Simulation summary

r²SCAN, of the electrons alone, at long wavelengths predicts that orthorhombic LiZnVO4 (Cmcm) has a refractive index of 1.926 and a birefringence of 0.248.

r²SCAN, of the electrons alone, at long wavelengths gives F$_{3}$O$_{3}$Rb$_{3}$Te (R3) a refractive index of 1.546 and a birefringence of 0.013.

r²SCAN, of the electrons alone, at long wavelengths predicts that CsBiMo2O8 (P-3m1) has a refractive index of 1.800 and a birefringence of 0.135.

In experiments on PbSe (Fm-3m), the refractive index is 4.59 (at 3000 nm, 298 K, reflection coefficient). r²SCAN, of the electrons alone, at long wavelengths predicts that PbSe (lead(II) selenide) (Cmcm) has a refractive index of 3.776 and a birefringence of 1.005.

r²SCAN, of the electrons alone, at long wavelengths predicts that B$_{2}$F$_{7}$Rb (Cm) has a refractive index of 1.297 and a birefringence of 0.009.

r²SCAN, of the electrons alone, at long wavelengths predicts that Ba2ZnF6 (I4/mmm) has a refractive index of 1.586 and a birefringence of 0.011.

r²SCAN, of the electrons alone, at long wavelengths gives CaN$_{2}$Zn$_{2}$ (P-3m1) a refractive index of 2.642 and a birefringence of 0.034.

r²SCAN, of the electrons alone predicts that Tl2HfF6 (P-3m1) has a refractive index of 1.698 and a birefringence of 0.037.

r²SCAN, of the electrons alone, at long wavelengths gives BaNa$_{2}$P$_{2}$Rb$_{2}$ (R-3m) a refractive index of 2.550 and a birefringence of 0.087.

r²SCAN, of the electrons alone, at long wavelengths predicts that LiTaF6 (R-3) has a refractive index of 1.461 and a birefringence of 0.002.

r²SCAN, of the electrons alone, at long wavelengths predicts that BaP2O5F2 (C2) has a refractive index of 1.571 and a birefringence of 0.067.

PBEsol, of the electrons alone, at long wavelengths gives La$_{2}$MgTiO$_{6}$ (lanthanum magnesium titanate) (P2$_{1}$/m) a refractive index of 2.312 and a birefringence of 0.048.

r²SCAN, of the electrons alone, at long wavelengths predicts that Na$_{2}$SnO$_{3}$ (sodium metastannate) (C2/m) has a refractive index of 1.792 and a birefringence of 0.139.

r²SCAN, of the electrons alone, at long wavelengths gives Ag3CuS2 (I41/amd) a refractive index of 3.140 and a birefringence of 0.010.

r²SCAN, of the electrons alone, at long wavelengths predicts that AlTaO$_{4}$ (aluminium tantalate) (P2/c) has a refractive index of 2.061 and a birefringence of 0.155.

r²SCAN, of the electrons alone predicts that CdInLiO$_{3}$ (C2/c) has a refractive index of 2.129 and a birefringence of 0.050.